Calculated properties

* hcp-Ru STGB (11-22)[1-100] with O solute, Ru-site substitution, d = 1.3 Å from the GB plane, GB area per solute 0.95 nm²: r²SCAN (remark: this method missed its lab check; the solute relaxes over 1 Å off that site) segregation energy from an interstitial site in bulk Ru (negative if bound) 0.47 eV